DFT results

We ran rev-vdW-DF2 on the step in which adsorbed CH2C(O)O and adsorbed O react to give adsorbed CHC(O)O and adsorbed OH on Ir(100) (remark: this method missed its lab check) and found that its activation barrier from reactants adsorbed at infinite separation is 1.17 eV. When the reaction NH3* + Br* → NH2* + HBr* on Mo(321) precovered with 6.3 Br per nm² (1.11 nm² cell) is calculated with r2SCAN+rVV10//rev-vdW-DF2 (remark: the same calculation in rev-vdW-DF2 missed its lab check on clean surfaces' barriers; the layer rearranges into a higher form than its reference, and a lower one may exist), the activation barrier from reactants adsorbed at infinite separation is 1.84 eV. We ran r2SCAN+rVV10//rev-vdW-DF2 on the step ZrBr4* + AlCl2* → AlBrCl2* + ZrBr3* on ZrAl3(110) (D0_23 structure, Al-terminated) (remark: the same calculation in rev-vdW-DF2 missed its lab check) and found that its activation barrier from reactants adsorbed at infinite separation is 0.68 eV. We ran optB88-vdW//rev-vdW-DF2 on the reaction Ru(cod)(CO)3* + O* → Ru(cyclo[CCH2CH2CHCHCH2CH2CH])(CO)3* + OH* on Ru(0001) precovered with 7.5 O per nm² (1.59 nm² cell, cod: 1,5-cyclooctadiene) (remark: the same calculation in rev-vdW-DF2 missed its lab check on clean surfaces' barriers; a ligand is bound by another atom than usual) and found that its activation barrier from reactants adsorbed at infinite separation is 1.80 eV.